H1 Mo3 O6 (space group No. 14); r²SCAN; ρ 6.30 g/cc; energy relative to the most stable decomposition products 49 meV atom⁻¹; atomisation energy per atom 5.48 eV per atom; DOS at the Fermi level 0.20 per eV per atom
Au1 Cd1 Cu1 O1 (space group No. 7); r²SCAN; ρ 11.61 g/cc; energy relative to the most stable decomposition products 27 meV atom⁻¹; atomisation energy per atom 3.44 eV per atom; DOS at the Fermi level 0.17 per eV per atom
Co1 La1 O5 Sr2 (space group No. 11); r2SCAN+U; ρ 5.92 g/cc; energy relative to the most stable decomposition products 9 meV atom⁻¹
ZrV2O6 (space group Aea2); r2SCAN+U; ρ 5.23 g/cc; energy relative to the most stable decomposition products 14 meV atom⁻¹
Ge2 Sc2 Te5 (space group No. 164); r2SCAN+rVV10; ρ 5.54 g/cc; energy relative to the most stable decomposition products 57 meV atom⁻¹; atomisation energy per atom 4.00 eV per atom; DOS at the Fermi level 0.15 per eV per atom
Mo5 Na3 O24 Os3 (space group No. 146); r2SCAN+U; ρ 5.79 g/cc; energy relative to the most stable decomposition products 43 meV atom⁻¹; DOS at the Fermi level 0.17 per eV per atom
LaWO5 (space group Cmmm); r2SCAN+rVV10; ρ 7.61 g/cc; energy relative to the most stable decomposition products 224 meV atom⁻¹; atomisation energy per atom 6.48 eV per atom
Cd1 Ga2 O2 (space group No. 14); r²SCAN; ρ 5.96 g/cc; energy relative to the most stable decomposition products 97 meV atom⁻¹; atomisation energy per atom 3.80 eV per atom; DOS at the Fermi level 0.07 per eV per atom
ordered Bi2Te0.5S2.5 (space group No. 11); r2SCAN+rVV10; ρ 6.98 g/cc; energy relative to the most stable decomposition products 29 meV atom⁻¹; atomisation energy per atom 3.20 eV per atom
ordered Cs2Te0.25Se0.75 (space group No. 139); r²SCAN; ρ 3.76 g/cc; energy relative to the most stable decomposition products 4 meV atom⁻¹; atomisation energy per atom 2.54 eV per atom
Y3TiO6 (space group Cmc21); r2SCAN+U; ρ 5.13 g/cc; energy relative to the most stable decomposition products 63 meV atom⁻¹
Al5Sb4P (space group P21); r2SCAN+rVV10; ρ 3.99 g/cc; energy relative to the most stable decomposition products 23 meV atom⁻¹; atomisation energy per atom 3.66 eV per atom
N4 Sr4 Zr1 (space group No. 14), without spin polarization; r²SCAN; ρ 4.66 g/cc; atomisation energy per atom 4.69 eV per atom
Cu2TaO4 (space group Ccc2); r²SCAN; ρ 7.70 g/cc; energy relative to the most stable decomposition products 106 meV atom⁻¹; atomisation energy per atom 5.64 eV per atom
NaSrNbVO6 (space group I4122); r²SCAN; ρ 4.93 g/cc; energy relative to the most stable decomposition products 43 meV atom⁻¹; atomisation energy per atom 5.96 eV per atom; DOS at the Fermi level 0.10 per eV per atom
Bi1 Rh3 S6 (space group No. 176); r2SCAN+rVV10; ρ 6.43 g/cc; energy relative to the most stable decomposition products 213 meV atom⁻¹; atomisation energy per atom 4.23 eV per atom
N1 Zn1 Zr1 (space group No. 143); r²SCAN; ρ 7.23 g/cc; energy relative to the most stable decomposition products 93 meV atom⁻¹; atomisation energy per atom 5.19 eV per atom; DOS at the Fermi level 0.22 per eV per atom
Cd1 Mg1 O3 Zn1 (space group No. 11); r²SCAN; ρ 5.52 g/cc; energy relative to the most stable decomposition products 91 meV atom⁻¹; atomisation energy per atom 3.99 eV per atom
Mo4 Te3 (space group No. 129); r2SCAN+rVV10; ρ 8.80 g/cc; energy relative to the most stable decomposition products 318 meV atom⁻¹; atomisation energy per atom 4.40 eV per atom; DOS at the Fermi level 0.65 per eV per atom
Cu1 Hf1 Rb1 S3 (space group No. 63); r²SCAN; ρ 5.23 g/cc; energy relative to the most stable decomposition products -97 meV atom⁻¹; atomisation energy per atom 4.79 eV per atom
Fe1 Hf1 Ni1 O5 (space group No. 55); r2SCAN+U; ρ 7.80 g/cc; energy relative to the most stable decomposition products 141 meV atom⁻¹
Ge1 In2 Se2 (space group No. 164); r2SCAN+rVV10; ρ 5.44 g/cc; energy relative to the most stable decomposition products 2 meV atom⁻¹; atomisation energy per atom 3.47 eV per atom
Sc2 Te3 (space group No. 71), without spin polarization; r2SCAN+rVV10; ρ 5.24 g/cc; atomisation energy per atom 4.59 eV per atom [measured: Sc2 Te3 (hexagonal): density = 5.29 g/cm³ (298 K); Sc2 Te3 (phase not stated): cohesive energy = 4.38 eV per atom (heats of formation)]
Ca1 O6 Pd2 Se1 (space group No. 2); r²SCAN; ρ 5.11 g/cc; energy relative to the most stable decomposition products 147 meV atom⁻¹; atomisation energy per atom 4.16 eV per atom